Computed values

According to r2SCAN, La3YZr4O14 in R-3m has an energy separation ΔE to the next valence band of 0.00 eV. According to r2SCAN, V7Ge in Pm-3 has a B0 of 194 GPa. At the r2SCAN level, Tl2Pb2Ge2O7 in P-3m1 shows an energy above hull (E_hull) of 17 meV atom⁻¹, a cohesive energy (E_coh) of 4.31 eV per atom, a volumetric mass density of 7.57 g cm⁻³ and a formation energy with SOC of -1.366 eV per atom. According to r2SCAN, Tm3AuO6 in P-1 has a Tm 5d orbital occupancy per atom of 1.2, a mean energy of the filled thulium 5d states measured from the valence band edge of -2.72 eV, an Au 5d orbital occupancy per atom of 8.8, a mean energy of the filled gold 5d states measured from the valence band edge of -3.86 eV, an O 2p orbital occupancy per atom of 4.9 and a mean energy of the filled oxygen 2p states measured from the valence band edge of -2.17 eV. At the HSE06 level, Cs2Rb2KCuSb2 in R-3m shows a theoretical direct gap Eg^dir of 1.67 eV, a theoretical band gap with SOC of 1.50 eV and a theoretical smallest same-k valence-to-conduction gap with SOC of 1.52 eV. At the r2SCAN level, Ti2RhGa2 in P4/mbm shows an unscreened intraband plasma energy of 2.85 eV, a lowest of the three principal unscreened plasma energies of 2.29 eV, a lowest plasmon frequency of 17.15 eV, a solar-weighted absorptance of an optically thick sample of 44 %, a fraction of daylight transmitted by a 10-nm-thick film of 19 % and a bandwidth of hyperbolic dispersion of 0.00 eV. According to r2SCAN, Ir2ZnSi in P4/mmm has a C_abs/V of a small sphere in water (400–700 nm) of 16 μm²/μm³ and a C_abs/V of a small sphere in water (700–1350 nm) of 7.9 μm²/μm³. At the r2SCAN level, Ge2ON2 in Imm2 shows a Ge 4s orbital occupancy per atom of 0.8, a mean energy of the filled germanium 4s states measured from the valence band edge of -9.53 eV, a Ge 4p orbital occupancy per atom of 1.1, a mean energy of the filled germanium 4p states measured from the valence band edge of -4.33 eV, an O 2p orbital occupancy per atom of 5.0 and a mean energy of the filled oxygen 2p states measured from the valence band edge of -2.76 eV. At the r2SCAN+rVV10 level, Cs4AtBr3 in Cmmm shows an energy separation ΔE to the next valence band of 0.09 eV. At the r2SCAN level, LaAu5 in F-43m shows a B0 of 121 GPa. According to r2SCAN+U+rVV10, Co5MnO12 in C2/m has a mean Co Bader volume of 6.7 Å³, a mean Mn Bader volume of 6.7 Å³ and a mean O Bader volume of 11.6 Å³. According to r2SCAN+rVV10, K2Nb3Cl9 in C2/m has a me* (11° from [100]) of 16 m₀, an electron effective mass along [010] of 21 m₀ and an electron effective mass at 11° from c* of 24 m₀. According to r2SCAN, SrCaCuAu in Amm2 has a Ca NQCC (absolute value) of 0.891 MHz, a highest nuclear quadrupole resonance frequency of calcium of 0.190 MHz, an electric field gradient Vzz at Cu of -3.87 ×10²¹ V/m², an EFG asymmetry (Cu) of 0.25, a Cu NQCC (absolute value) of 20.6 MHz and a highest nuclear quadrupole resonance frequency of copper of 10.4 MHz. At the r2SCAN shifted to the HSE06 gap level, CdTi(PO4)2 in C2/m shows a n (E ∥ b, λ = 589 nm) of 1.86, a n at 589 nm along the indicatrix axis 24° from the crystallographic c axis of 1.88 and a refractive index n at 22° from [100] (λ = 589 nm) of 1.95. At the r2SCAN level, FeCoAl12 in Amm2 shows a magnetic moment per atom of 0.00 μB/atom. At the r2SCAN shifted to the HSE06 gap level, SrAsH in P21/m shows a refractive index n at 39° from [100] (λ = 589 nm) of 2.78, a n (E ∥ b, λ = 589 nm) of 2.94 and a n at 589 nm along the indicatrix axis 32° from the crystallographic c axis of 2.97. At the r2SCAN+U+rVV10 level, CsYCrCl6 in C2 shows a Cs 5p orbital occupancy per atom of 6.0, a mean energy of the filled cesium 5p states measured from the valence band edge of -8.00 eV, an Y 4d orbital occupancy per atom of 1.6, a Cr 3d orbital occupancy per atom of 4.6, a mean energy of the filled chromium 3d states measured from the valence band edge of -1.87 eV and a Cl 3p orbital occupancy per atom of 5.5. According to r2SCAN, RbLiFeSe2 in I-4m2 has an E_f of -1.05 eV per atom. According to r2SCAN shifted to the HSE06 gap+SOC, CsKPb2Cl6 in R3 has a real part of the refractive index at 589 nm with the electric field perpendicular to c of 2.04 and a nc(589 nm) of 2.01. According to r2SCAN, Ba2Nb5O9 in P4/mmm has a g(EF) of 0.14 per eV per atom. According to r2SCAN, Sc5NiCu4 in P4/mmm has a reflectivity for light of wavelength 450 nm of 30 %, a reflectivity for light of wavelength 550 nm of 34 %, a reflectivity for light of wavelength 633 nm of 44 % and a reflectivity for light of wavelength 650 nm of 47 %. At the r2SCAN level, R-Nb2O5 shows a mean Nb Bader volume of 9.5 Å³ and a mean O Bader volume of 15.3 Å³. At the r2SCAN level, Cu2AgZn2 in P4/mbm shows a Cu 3d orbital occupancy per atom of 9.8, a copper 3d band centre (filled states only, Fermi level at zero) of -3.30 eV, an Ag 4d orbital occupancy per atom of 9.9, a silver 4d band centre (filled states only, Fermi level at zero) of -5.05 eV, a Zn 3d orbital occupancy per atom of 10 and a zinc 3d band centre (filled states only, Fermi level at zero) of -7.66 eV. According to r2SCAN, TiVAl2 in P4/mmm has a magnetic moment per atom of 0.00 μB/atom.